Simulation summary

## SiO2 layer on the (111) surface of silicon, Si atom (bonded to 4 O at 1.60 to 1.63 Å; 3.7 Å from the defect's centre; 1.7 Å into the amorphous SiO2 from the interface) at interstitial H (charge 0; spin moment 1 μB; 2.0 Å into the amorphous SiO2 from the interface) in a stack
HSE06 ΔSCF results
remark: atoms' shifts narrowly missed their lab check; one small model of the interface; the mean of any spin-split line; a bond of the stack has broken; the frozen core made Si's shifts 12% too large in test molecules; includes this model's interface dipole
Si 2p BE shift (zero at the mean line inside defect-free Si): 3.33 eV

## hafnium zirconate in Pc, #7, silicon substitutional on hafnium next to a strontium substitutional on hafnium, polar orthorhombic phase, Hf and Zr in alternate (001) planes, charge -2, atom: Si with 4 O at 1.66 to 1.72 Å, part of the defect
PBEsol ΔSCF on r2SCAN geometries results
remark: such values missed their lab check; the frozen core may make Si's shifts 10 to 20% too large
Si 2p core-level binding energy shift relative to substitutional Si on the Hf site in charge state 0: -0.41 eV

## all-amorphous HfO2-on-SiO2 stack, Si atom (bonded to 3 O at 1.67 to 1.70 Å and 1 Hf at 2.79 Å; 2.8 Å from the defect's centre; 0.9 Å into the amorphous SiO2 from the interface) at an O vacancy with added H (charge -1; 1.6 Å into the amorphous HfO2 from the interface) in a stack
PBEsol ΔSCF on HSE06 geometries results
remark: atoms' shifts narrowly missed their lab check; one small model of the interface; includes a wider rearrangement of the stack; atoms move off their sites; the frozen core made Si's shifts 12% too large in test molecules
Si 2p binding energy shift relative to the average inside the defect-free amorphous SiO2: -1.91 eV
initial-state Si 2p CLS vs. the mean line of the defect-free a-SiO2 interior: -1.15 eV
final-state term in ΔE_B(Si 2p), taking the interior mean of the defect-free amorphous SiO2 as zero: -0.76 eV

## SiO2/4H-SiC(1-100), Si atom (bonded to 3 O at 1.62 to 1.69 Å and 1 Si at 2.48 Å; 1.2 Å from the defect's centre; 3.7 Å into the amorphous SiO2 from the interface) at an O vacancy (charge 0; 2.6 Å into the amorphous SiO2 from the interface) in a stack
PBEsol ΔSCF on HSE06 geometries results
remark: atoms' shifts narrowly missed their lab check; one small model of the interface; the frozen core made Si's shifts 12% too large in test molecules; includes this model's interface dipole
Si 2p binding energy shift with respect to the average in the interior of defect-free 4H-SiC: 1.88 eV
Si 2p initial-state shift with respect to the average binding energy in the interior of the 4H-SiC without the defect: 1.05 eV
screening contribution to the Si 2p binding-energy shift, referenced to the average peak position inside the 4H-SiC without the defect: 0.83 eV

## HfO2 with an interfacial layer of SiO2 on Si0.75Ge0.25(001) strained to match silicon, Si atom (bonded to 1 H at 1.48 Å, 2 Si at 2.34 to 2.36 Å and 1 Ge at 2.39 Å; bonded to the added H; 1.5 Å into the Si0.75Ge0.25 from the Si0.75Ge0.25/SiO2 interface at the channel's upper face) at a Si vacancy with added 3 H (charge +1; 2.9 Å into the Si0.75Ge0.25 from the Si0.75Ge0.25/SiO2 interface at the channel's upper face) in a stack
PBEsol ΔSCF on HSE06 geometries results
remark: atoms' shifts narrowly missed their lab check; one small model of the interface; the alloy is an ordered stand-in; the frozen core made Si's shifts 12% too large in test molecules
Si 2p core-level shift (CLS) from the mean binding energy inside the Si0.75Ge0.25 in the absence of the defect: -0.14 eV
Si 2p ΔBE (initial-state part, ref. mean BE inside Si0.75Ge0.25 without the defect): -0.34 eV
screening contribution to the Si 2p core-level shift, referenced to the average inside the Si0.75Ge0.25 without the defect: 0.20 eV

## SiO2/Si3N4, Si atom (bonded to 3 N at 1.72 to 1.79 Å and 1 Si at 2.29 Å; bonded to the added Si; 6.2 Å into the amorphous Si3N4 from the interface) at interstitial Si (charge -2; 5.8 Å into the amorphous Si3N4 from the interface) in a stack
r2SCAN ΔSCF on HSE06 geometries results
remark: atoms' shifts narrowly missed their lab check; one small model of the interface; includes a wider rearrangement of the stack; a bond of the stack has broken; the frozen core made Si's shifts 12% too large in test molecules
Si 2p binding energy shift relative to the average inside the defect-free amorphous Si3N4: -1.67 eV

## HfSiO4 layer on the (001) surface of silicon, Si atom (bonded to 3 O at 1.62 to 1.65 Å and 1 Si at 2.39 Å; 1.2 Å from the defect's centre; 6.1 Å into the amorphous HfSiO4 from the interface) at an O vacancy (charge 0; 5.7 Å into the amorphous HfSiO4 from the interface) in a stack
r2SCAN ΔSCF on HSE06 geometries results
remark: atoms' shifts narrowly missed their lab check; one small model of the interface; the frozen core made Si's shifts 12% too large in test molecules
Si 2p chemical shift relative to the same atom in the absence of the defect: -0.62 eV

## Hf0.5Zr0.5O2/SiO2/(001) Si heterostructure, Si atom (bonded to 1 H at 1.45 Å and 3 O at 1.61 to 1.71 Å; bonded to the added H; 1.2 Å into the amorphous SiO2 from the SiO2/Hf0.5Zr0.5O2 interface nearest the channel's lower face) at interstitial H (charge -1; 2.2 Å into the amorphous SiO2 from the SiO2/Hf0.5Zr0.5O2 interface nearest the channel's lower face) in a stack
PBEsol ΔSCF on HSE06 geometries results
remark: atoms' shifts narrowly missed their lab check; one small model of the interface; the frozen core made Si's shifts 12% too large in test molecules; includes this model's interface dipole
Si 2p BE shift (zero at the mean line inside defect-free Si): 2.52 eV
initial-state (IS) core-level shift ΔE_IS of Si 2p, with the mean binding energy inside the defect-free silicon taken as zero: 0.65 eV
contribution of final-state effects to ΔE_B(Si 2p), measured from the mean E_B inside the Si without the defect: 1.87 eV

## HfO2 layer on the (001) surface of silicon, Si atom (bonded to 3 Si at 2.31 to 2.36 Å and 1 Sb at 2.62 Å; bonded to the added Sb; 2.0 Å into the Si from the interface) at a Si dangling bond (backed by two Si and one O) with Sb in place of the Si (charge 0; 0.1 Å into the Si from the interface) in a stack
r2SCAN ΔSCF on HSE06 geometries results
remark: atoms' shifts narrowly missed their lab check; one small model of the interface; the frozen core made Si's shifts 12% too large in test molecules
Si 2p BE shift (zero at the mean line inside defect-free Si): -0.02 eV

## SiO2/Si0.75Ge0.25(001) system with the in-plane lattice parameter fixed to that of Si, Si atom (bonded to 3 O at 1.63 to 1.66 Å and 1 Si at 2.56 Å; 1.4 Å from the defect's centre; 3.2 Å into the amorphous SiO2 from the interface) at an O vacancy (charge 0; 2.2 Å into the amorphous SiO2 from the interface) in a stack
HSE06 ΔSCF results
remark: atoms' shifts narrowly missed their lab check; one small model of the interface; the alloy is an ordered stand-in; the frozen core made Si's shifts 12% too large in test molecules
Si 2p chemical shift relative to the same atom in the absence of the defect: -0.74 eV

## pseudomorphic Si/Si0.75Ge0.25(001), Si atom (bonded to 4 Si at 2.36 to 2.37 Å; 2.5 Å from the defect's centre; 0.7 Å into the Si from the interface) at interstitial H (charge -1; 1.9 Å into the Si from the interface) in a stack
PBEsol ΔSCF on HSE06 geometries results
remark: atoms' shifts narrowly missed their lab check; one small model of the interface; the frozen core made Si's shifts 12% too large in test molecules; includes this model's interface dipole
Si 2p core-level shift (CLS) from the mean binding energy inside the Si0.75Ge0.25 in the absence of the defect: -0.30 eV
Si 2p ΔBE (initial-state part, ref. mean BE inside Si0.75Ge0.25 without the defect): -0.32 eV
screening contribution to the Si 2p core-level shift, referenced to the average inside the Si0.75Ge0.25 without the defect: 0.02 eV

## monoclinic HfO2 in P21/c, Nb on Hf's site next to Si on Hf's site, charge +1, atom: Si with 4 O at 1.64 to 1.72 Å, part of the defect
r2SCAN ΔSCF results
remark: such values missed their lab check; the frozen core may make Si's shifts 10 to 20% too large
Si 2p core-level binding energy shift relative to substitutional Si on the Hf site in charge state 0: 0.13 eV
Si 2p initial-state CLS vs. Si_Hf (q = 0): 0.11 eV
final-state contribution to the Si 2p core-level shift relative to Si on the Hf site in charge state 0: 0.02 eV

## Si3N4 on the polar planes of Al0.25Ga0.75N, Si atom (bonded to 4 N at 1.66 to 1.87 Å; 1.8 Å from the defect's centre; 2.9 Å into the amorphous Si3N4 from the interface at the N face (000-1) of Al0.25Ga0.75N) at an N vacancy (charge +1; 2.3 Å into the amorphous Si3N4 from the interface at the N face (000-1) of Al0.25Ga0.75N) in a stack
HSE06 ΔSCF results
remark: atoms' shifts narrowly missed their lab check; one small model of the interface; includes a wider rearrangement of the stack; a bond of the stack has broken; a lower structure may be missing; the frozen core made Si's shifts 12% too large in test molecules
Si 2p chemical shift relative to the same atom in the absence of the defect: -0.04 eV

## SiO2 on (1-100) GaN, Si atom (bonded to 3 O at 1.59 to 1.85 Å and 1 Ga at 2.51 Å; 1.8 Å from the defect's centre; 0.9 Å into the amorphous SiO2 from the interface) at an N vacancy (charge +1; 0.6 Å into the GaN from the interface) in a stack
HSE06 ΔSCF results
remark: atoms' shifts narrowly missed their lab check; one small model of the interface; atoms move off their sites; the frozen core made Si's shifts 12% too large in test molecules
Si 2p binding energy shift relative to the average inside the defect-free amorphous SiO2: 0.02 eV

## amorphous SiO2 with an orthorhombic Hf0.5Zr0.5O2(100) overlayer, Si atom (bonded to 3 O at 1.63 Å and 1 Si at 2.39 Å; 1.4 Å from the defect's centre; 3.3 Å into the amorphous SiO2 from the interface) at an O vacancy (charge 0; 3.0 Å into the amorphous SiO2 from the interface) in a stack
r2SCAN ΔSCF on HSE06 geometries results
remark: atoms' shifts narrowly missed their lab check; one small model of the interface; the alloy is an ordered stand-in; the frozen core made Si's shifts 12% too large in test molecules
Si 2p chemical shift relative to the same atom in the absence of the defect: -0.76 eV

## a-SiO2/a-InGaZnO4 stack (model 2), Si atom (bonded to 3 O at 1.62 Å and 1 N at 1.67 Å; bonded to the added N; 3.2 Å into the amorphous SiO2 from the interface) at an O vacancy with added N (charge -1; 1.7 Å into the amorphous SiO2 from the interface) in a stack
HSE06 ΔSCF results
remark: atoms' shifts narrowly missed their lab check; one small model of the interface; the frozen core made Si's shifts 12% too large in test molecules
Si 2p chemical shift relative to the same atom in the absence of the defect: -0.26 eV

## a-SiO2 on monolayer MoS2, Si atom (bonded to 3 O at 1.65 to 1.66 Å and 1 Si at 2.42 Å; 1.4 Å from the defect's centre; 3.3 Å into the amorphous SiO2 from the interface) at an O vacancy (charge 0; 2.7 Å into the amorphous SiO2 from the interface) in a stack
r2SCAN ΔSCF on HSE06+D3(BJ) geometries results
remark: atoms' shifts narrowly missed their lab check; one small model of the interface; the frozen core made Si's shifts 12% too large in test molecules
Si 2p binding energy shift relative to the average inside the defect-free amorphous SiO2: -0.76 eV